Fe-Co-Pt compound Fe3Co3Pt in I4mm by DFT (PBEsol) → a 2.783 angstrom, c lattice constant 20.96 angstrom, volumetric mass density 11.04 g/cm³, average nearest-neighbour interatomic distance 2.432 angstrom, avg. distance from Co to its 8 NNs 2.450 angstrom
Sr2PtNSb in P4/mmm, Ca at the Sr position (Ca_Sr), 1-in-12 replacement by r2SCAN meta-GGA → a 5.692 angstrom, c lattice constant 3.765 angstrom, mean dopant-site bond length (CN = 2) 2.799 angstrom, atomic volume change ΔΩ/Ω_0 -0.902 %
Pd-Cu-In compound Pd3Cu3In2 in Pmmm, Ag at the Pd position (Ag_Pd) (site 2 of 3), 1-in-12 replacement by r2SCAN meta-GGA → a 3.983 angstrom, unit cell dimension b 3.963 angstrom, c lattice constant 7.619 angstrom, mean dopant-site bond length (CN = 12) 2.797 angstrom, atomic volume change ΔΩ/Ω_0 0.734 %
silver indium diselenide in R-3m, C at the Se position (C_Se), dopant: C, 7.14% by r2SCAN meta-GGA → a 3.924 angstrom, c lattice constant 19.63 angstrom, mean dopant-site bond length (CN = 6) 2.396 angstrom, atomic volume change ΔΩ/Ω_0 -3.293 %